Zn$_{7}$S$_{2}$Te$_{5}$ (R3m), neutral vacant S site (Va$_{\mathrm{S}}$) (site 1 of 2), periodic cell with 42 atoms
functional: BEEF-vdW
calculated widest gap near the Fermi level: 0.852 eV
calculated gap between filled and empty levels: 0.852 eV

RbGaPH (P3m1), neutral vacant Rb site (Va$_{\mathrm{Rb}}$), periodic cell with 36 atoms
functional: DFT-PBEsol
calculated widest gap near the Fermi level: 1.672 eV
calculated gap between filled and empty levels: 0.000 eV